Simulation summary

crystal & case & functional & remark & result \\
\hline
NEt3 adsorbed on α-cristobalite SiO2(101) with 4.9 single silanols per nm² & associative (non-dissociative) adsorption at 0.61 nm⁻² & rev-vdW-DF2//r2SCAN+rVV10 & the same calculation in r2SCAN+rVV10 missed its lab check & adsorption energy (negative if bound) -0.97 eV \\
W(NtBu)2(NMe2)2 adsorbed on Si(100)-(2×1), with one H on each dimer atom & associative (non-dissociative) adsorption at 0.42 nm⁻² & r2SCAN+rVV10 & not checked against measurements & adsorption energy (negative if bound) -0.68 eV \\
(2,4-dimethylpentadienyl)(ethylcyclopentadienyl)ruthenium adsorbed on Ru(0001), with a full layer of H in fcc hollows & associative (non-dissociative) adsorption at 0.99 nm⁻² & r2SCAN+rVV10 & not checked against measurements & adsorption energy (negative if bound) -0.98 eV \\
SiH3(NMe2) adsorbed on hydroxylated hexagonal La2O3(0001), with 10.0 OH per nm² & associative (non-dissociative) adsorption at 0.83 nm⁻² & HSE06-D3//r2SCAN+rVV10 & not checked against measurements; one of several forms of this termination; the surface is metastable, as it has a lower form & adsorption energy (negative if bound) -1.19 eV \\
trisilylamine adsorbed on TiN(111), with a full layer of O in the places of the next N, and H on one O in three & associative (non-dissociative) adsorption at 1.08 nm⁻² & r2SCAN+rVV10 & not checked against measurements; an idealized termination & adsorption energy (negative if bound) -0.68 eV \\
Hf(OtBu)4 adsorbed on hydroxylated α-Al2O3(0001), with 15.3 bridging OH per nm² & associative (non-dissociative) adsorption at 0.73 nm⁻² & HSE06-D3//r2SCAN+rVV10 & not checked against measurements & adsorption energy (negative if bound) -1.26 eV \\
H$_2$O on O-precovered Mo(110) (10.7 O/nm²) & A = 1.12 nm² & rev-vdW-DF2 & this method missed its lab check on clean surfaces; the layer rearranges into a lower form than its reference & adsorption energy (negative if bound) -0.79 eV; change in adsorption energy from the clean surface (positive if weaker) -0.10 eV \\
WF6 adsorbed on fluorinated monoclinic HfO2(-111), with 18.3 F per nm² & coverage 0.76 per nm², intact & ωB97M-V//r2SCAN+rVV10 & not checked against measurements; the surface is metastable, as it has a lower form; a bond of the surface opens & adsorption energy (negative if bound) -0.49 eV \\